Computed values

Q: What does r²SCAN give for Mg$_{2}$Sn$_{3}$O$_{8}$ (P6$_{3}$mc, No. 186)?
A: The shear modulus is 62.8 GPa, the Young's modulus is 163 GPa, the Poisson ratio is 0.29, the density is 5.61 g/cm³, the hydrostatic bulk modulus is 121 GPa and the universal anisotropy index is 0.88.

Q: What does HSE give for Rb$_{2}$SrCeBr$_{8}$ (P2/m, No. 10)?
A: The calculated band gap is 1.89 eV.

Task: estimate the r²SCAN result for Y$_{2}$CoIr$_{4}$Si$_{3}$ (P$\bar{4}$m2, No. 115).
Answer: elastic constant (C11) 275 GPa, elastic constant (C12) 151 GPa, elastic constant (C13) 147 GPa, elastic constant (C33) 279 GPa, elastic constant (C44) 70.2 GPa and elastic constant (C66) 92.2 GPa

Q: What does r²SCAN+rVV10 give for CsHfS$_{3}$ (C2/c, No. 15)?
A: The volume is 29.4 Å³/atom.

Task: estimate the r²SCAN result for Cu$_{5}$O$_{4}$(AsO$_{4}$)$_{2}$ (P$\bar{1}$, No. 2).
Answer: largest spin moment within a sphere 0.63 μB

Task: estimate the r²SCAN+rVV10 result for PtSeS (P3m1, No. 156).
Answer: mean Bader basin volume (Pt) 17.0 Å³, mean Bader basin volume (Se) 22.0 Å³ and mean Bader basin volume (S) 20.5 Å³

Q: What does r²SCAN+rVV10 give for C26H28Cl2CuN4O8 (P-1)?
A: The energy above hull is 183 meV/atom, the cohesive energy is 4.90 eV/atom and the density is 1.73 g/cm³.

Q: What does r²SCAN+rVV10 give for Tl2TbTmS4 (P2/m)?
A: The mean electron effective mass is 0.87 m_e.